DFT results

formula & case & theory & remark & result \\
\hline
(100)-oriented Si slab with a 2×1 reconstruction and every dimer atom singly terminated by F & one impact of a neutral 5 eV F atom, incident along the surface normal, aim point 0.1 Å from the topmost Si, trajectory 0.59 Å from F (1.5 Å above the top) and 0.10 Å from a top Si, T = 0 K, depth measured down from the topmost host atom (negative above) & r2SCAN molecular dynamics & one trajectory, not a mean & depth coordinate of the projectile at time 1.2 fs -4.28 Å; depth coordinate of the projectile at time 9.9 fs -3.65 Å; depth coordinate of the projectile at time 18.8 fs -3.02 Å; depth coordinate of the projectile at time 32.9 fs -2.48 Å; depth coordinate of the projectile at time 48.7 fs -2.20 Å; depth coordinate of the projectile at time 66.1 fs -1.70 Å \\
fluorinated monoclinic HfO2(-111), with 18.3 F per nm² & one impact of a neutral 25 eV Ar atom, incident at 55° from the normal, on a line that passes 1.85 Å from F 1.2 Å above the top and 0.91 Å from F 0.9 Å above the top, slab at 0 K, depths below the host's highest atom, negative above it & r2SCAN molecular dynamics & one trajectory, not a mean & depth coordinate of the projectile at time 1.2 fs -5.04 Å; depth coordinate of the projectile at time 7.1 fs -4.67 Å; depth coordinate of the projectile at time 13 fs -4.29 Å; depth coordinate of the projectile at time 18.9 fs -3.92 Å; depth coordinate of the projectile at time 24.8 fs -3.56 Å; depth coordinate of the projectile at time 30.8 fs -3.20 Å \\
siloxane-bridged bare quartz SiO$_{2}$(0001) (α phase) & one impact of a neutral 25 eV Ar atom, incident along the normal, aimed at a point 0.1 Å from the highest Si atom, on a line that passes 1.57 Å from O at the top and 1.51 Å from O 0.1 Å below the top, slab at 0 K, depths below the host's highest atom, negative above it & r2SCAN molecular dynamics & one trajectory, not a mean & depth coordinate of the projectile at time 57.5 fs -1.48 Å; depth coordinate of the projectile at time 74 fs -2.08 Å \\
NH$_{2}$/NH-bearing β-Si$_{3}$N$_{4}$(0001) (6.0 and 6.0 per nm² respectively) after 6.0 exchanges per nm² of NH$_{2}$ for Cl & one impact of a neutral 50 eV Ar atom, 0° off-normal, 0 K slab, initial line of flight 0.08 Å from H (0.7 Å above z = 0) and 0.49 Å from N (0.1 Å below), depth z positive into the slab from the outermost host atom & r2SCAN molecular dynamics & one trajectory, not a mean & depth coordinate of the projectile at time 27.2 fs -0.84 Å; depth coordinate of the projectile at time 27.7 fs -0.79 Å; depth coordinate of the projectile at time 59.5 fs 0.95 Å; depth coordinate of the projectile at time 132.9 fs -0.12 Å; depth coordinate of the projectile at time 194.6 fs -2.38 Å; depth coordinate of the projectile at time 236 fs -4.23 Å \\